Computed values

compound & symmetry & case & theory & remark & result \\
\hline
ZnHg4Se2Te3 & I-4m2 & - & Stillinger-Weber (force field) & - & C$_{44}$ 19.60 GPa; Poisson's ratio (Voigt–Reuss–Hill average) 0.343; longitudinal wave speed c$_L$ in a polycrystal 3.003 km/s; v$_t$ (polycrystal) 1.468 km/s; Debye temperature derived from elastic moduli 157.5 K \\
MnPd$_8$ & I4/mmm & (110) biaxial strain, ε = -1% & PBEsol & - & total magnetic moment per atom 0.57 μ_B/atom \\
HfTi$_3$V$_8$N$_4$ & I4mm & - & BEEF-vdW & doubtful: it includes the strain energy of another functional's geometry & E$_{form}$ -0.84 eV/atom \\
CmPd$_3$ & Pm$\bar{3}$m & - & HSEsol & - & calculated bandgap 0.00 eV \\
TaMoN2 & P-6m2 & - & PBEsol & - & bulk modulus 365 GPa \\
C$_{18}$H$_8$N$_4$O$_2$ & C2/m & at 4 GPa & vdW-DF3-opt2 & - & harmonic mean of the directional hole effective masses 1.571 m0 \\
AlSiO$_3$ & P$\bar{3}$1m & - & AM05 & - & harmonic mean of the directional hole effective masses 0.827 m0 \\
YRhZn$_4$ & F$\bar{4}$3m & - & LDA & - & E$_{form}$ -0.61 eV/atom \\
HfNb$_2$TiO$_8$ & P2/m & - & MACE-MPA-0 (machine-learned potential) & - & V/N 12.1 A^3/atom \\
Cd2HgMg2S4Se & C2 & C2 order with 56% unlike pairs & PBEsol & - & energy difference ΔE with respect to the Imm2 ordered configuration 1.247 meV atom⁻¹ \\
V$_2$Ru$_3$Ir$_3$ & R$\bar{3}$m & - & optB88-vdW & - & D(E) averaged from about 0.2 eV below to about 0.2 eV above E$_F$ 0.835 states/eV per atom \\
Sn$_2$HfF$_8$ & C2/m & - & SCAN+rVV10 & doubtful: it relaxed to a cell whose proportions differ from the given one's by over 8% & calculated bandgap 4.32 eV \\
IrNi$_6$Au & P4/mmm & - & r2SCAN & doubtful: it includes the strain energy of another functional's geometry & E$_{form}$ 0.05 eV/atom \\
SnSiO4 & F-43m & - & rigid-ion Morse (force field) & - & bulk modulus 97 GPa \\
ZnPb$_4$S$_4$Se & P1 & - & r2SCAN & - & E$_{form}$ -0.66 eV/atom \\
wurtzite AlN & P63mc & +4.5% shear strain between [1-100] and [11-20] & PET-OMAD-S (machine-learned potential) & - & strain energy per atom 7.845 meV atom⁻¹; σ$_{shear}$ 5.274 GPa \\
Hf$_2$Se$_3$ & R$\bar{3}$ & - & PET-MAD-S 1.6 (machine-learned potential) & - & E$_{form}$ -1.45 eV/atom \\
Hf$_2$TaGe$_6$ & C222 & - & PBEsol & - & V/N 16.7 A^3/atom \\
MgHg2ZnSe4 & Fmm2 & - & PBEsol & - & unit cell dimension a 8.466 Å; lattice parameter b 8.470 Å; unit cell dimension c 11.82 Å; mass density 6.321 g/cm3; average nearest-neighbor distance 2.518 Å \\
BaPbZr$_2$O$_6$ & Amm2 & - & SevenNet-l3i5 (machine-learned potential) & - & V/N 15.3 A^3/atom \\
ordered Hf$_{0.25}$Ti$_{0.75}$O$_2$ & C222 & - & r2SCAN & - & unit cell dimension a 5.415 Å; lattice parameter b 9.851 Å; unit cell dimension c 5.422 Å; mass density 5.168 g/cm3; average nearest-neighbor distance 1.944 Å \\
Be$_2$Ge$_2$P$_3$Sb & C2 & - & WC & - & harmonic mean of the directional hole effective masses 0.193 m0 \\
Mn$_2$AlB$_2$ MAB phase & Cmmm & (100) biaxial strain, ε = +2.4% & optB88-vdW & - & total magnetic moment per atom 0.18 μ_B/atom \\
Li$_5$NI$_2$ & Immm & cell parameters taken from Li$_5$NBr$_2$ & HSE06 & doubtful & harmonic mean of the directional hole effective masses 1.487 m0 \\
MoPtPdCu & F$\bar{4}$3m & cell parameters taken from CoPtPdCu & PBEsol & - & average nearest-neighbor distance 2.569 Å; Mo-site bond length averaged over the 8 nearest neighbours 2.569 Å \\
C$_5$H$_5$NO$_3$S & P2$_1$/c & at 6 GPa & LDA & - & calculated minimum direct band gap 2.732 eV \\
LaFe$_4$Al$_8$ & I4/mmm & - & PBEsol+SOC & - & calculated bandgap 0.00 eV \\
ordered SrMg$_{0.5}$Hg$_{1.5}$ & Cm & - & r2SCAN & - & mass density 7.761 g/cm3; average nearest-neighbor distance 3.059 Å; unit cell dimension a 11.65 Å; lattice parameter b 5.027 Å; unit cell dimension c 7.967 Å; interaxial angle β in the conventional cell 132.7 deg \\
CuAl$_8$ & I4/mmm & +2% biaxial (001) strain at constant perpendicular cell length & WC & - & D(E) averaged from about 0.2 eV below to about 0.2 eV above E$_F$ 0.343 states/eV per atom \\
Pb$_5$SnS$_6$ & P2/m & at 3 GPa & r2SCAN & - & V/N 25.1 A^3/atom \\
TiMnCo$_4$ & F$\bar{4}$3m & - & LDA (VWN) & - & calculated bandgap 0.00 eV \\
Nd$_2$Rh$_2$Al & Immm & at 5 GPa & PBEsol+DMFT & - & largest long-lived d-shell local moment in the paramagnetic state 0.042 μ_B; maximum equal-time d-shell moment 1.174 μ_B; m*/m$_{band}$ 1.031 \\